{"compound": "diamond cubic Si", "space_group": "Fd-3m", "system": "interstitial Ir, charge 0, spin 1/2, about Cs symmetry, nucleus: Si with 4 Si at 2.36 to 2.37 Å, 5.95 Å from the atom with the most spin, mean of 2 alike", "method": "r²SCAN on HSE06 geometries", "remark": "the isotropic part lacks core polarization", "A_iso(²⁹Si) [MHz]": -11.5, "axial component b of the ²⁹Si hyperfine tensor (A∥ = a + 2b) [MHz]": -2.15}